First-principles data

## MgHg2Zn3O6 [P3m1]
GGA-PBEsol results
formation energy per atom: -1.2 eV/atom

## Zn7S2Se3Te2 [R3m]
GGA-PBEsol results
formation energy per atom: -0.6 eV/atom

## Mn3PtC [P-4m2]
r²SCAN results
formation energy per atom: -0.4 eV/atom

## HfSi5C6 [R3]
GGA-PBEsol results
formation energy per atom: -0.2 eV/atom

## ordered Ba0.5Ca0.5AuAg [P-3m1]
r²SCAN results
formation energy per atom: -0.6 eV/atom

## Zn2SiO4 [Imma]
r²SCAN results
formation energy per atom: -2.1 eV/atom
lab value: Zn2SiO4 (willemite, R-3): formation enthalpy -379.8 kcal/mol, or -2.353 eV/atom (298 K)

## NaBiTe2 [R-3m]
GGA-PBEsol results
formation energy per atom: -0.5 eV/atom

## NaAuBaTeSe [P2]
PET-OMat-S (machine-learned potential) results
formation energy per atom: -1.1 eV/atom

## Ru2RhAl3 [Cmmm]
r²SCAN+rVV10 results
formation energy per atom: -0.9 eV/atom

## FePd2Al3 [P-3m1]
r²SCAN results
remark: not the ground state
formation energy per atom: -0.7 eV/atom

## BiNbO4 [Cmc21]
DFT-LDA results
formation energy per atom: -2.6 eV/atom

## W5RuN6 [P-6m2]
GGA-PBEsol results
formation energy per atom: -0.2 eV/atom